First-principles data

compound  space group  case  functional  remark  spin polarisation near the Fermi level [%]  net spin moment of the cell [μB]  largest spin moment on one atom [μB]
cubic SrMoF6  Fm-3m  neutral Mo vacancy (V_Mo), 32-atom cell  TM  doubtful: the run may have ended in a false, metastable or unconverged electronic or spin state  39.05  3.791  1.069